Simulation summary

Rb3KAuCl3 in Amm2 was studied in HSE06, where its calculated band-gap energy equals 2.7 eV.
Within r2SCAN+rVV10, 4H-PbI2 in P63mc is found to have an εs of 16. In the lab, PbI2 (P-3m1) shows a static permittivity of 20.8 (at 0.5-1 MHz).
L12 ZrAl3 in Pm-3m was studied in r2SCAN, from the optical spectrum, where its Drude plasma frequency equals 6.80 eV.
Within G0W0 from r2SCAN (with r2SCAN's spin-orbit coupling added), Li2SnGeS4 in C2 is found to have a calculated G0W0+SOC direct band gap of 3.16 eV and a calculated G0W0+SOC direct–fundamental gap difference of 0.25 eV.
Bi1 Na1 O2 in C2/c was studied in r2SCAN+rVV10, where its ρ_calc equals 7.25 g/cm3, its energy above the lowest-energy combination of other phases equals -34 meV atom⁻¹ and its cohesive energy (E_coh) equals 3.87 eV atom⁻¹.
Within r2SCAN, PdAs in P63/mmc is found to have a flat-surface solar absorptance of 28 %, a plasmonic FOM (−Re ε/Im ε) at 633 nm of 1.12, a reflectivity R(λ = 633 nm) of 73 %, a visible light transmission (VLT) at 10 nm film thickness of 29 %, a 633 nm reflectivity contrast between light polarizations of 1 points and an ωp,mid/ωp,max (principal values) of 0.88.
Li2TiWO6 in Pnn2 was studied in r2SCAN, where its net magnetic moment μ equals 0.0 Bohr magnetons per atom.
Within r2SCAN, La2MgSi2Te2 in R3m is found to have a V/N of 26 Å³ per atom.